DFT results

1. FeCo2Ga (P4/mmm), neutral Ga monovacancy, 32-atom host supercell: PBEsol+DMFT maximum long-time d-shell magnetic moment in the paramagnetic phase 2.524 μB, maximum short-time (τ = 0) d-shell moment 2.740 μB
2. MnFe4(010) surface (Fmmm), thickness t = 5.9 Å: PBEsol+DMFT maximum long-time d-shell magnetic moment in the paramagnetic phase 2.818 μB, maximum short-time (τ = 0) d-shell moment 3.209 μB